Computed values

Calculations on the 193Ir Mössbauer spectrum of Ca2MgIrO6 (space group P21/c) with r²SCAN yield a δ(Ir) relative to metallic Ir of 0.94 mm/s.
Calculations on Th₂CH₂ (space group P-3m1) with r²SCAN yield a N(E_F) of 0.22 per eV per atom.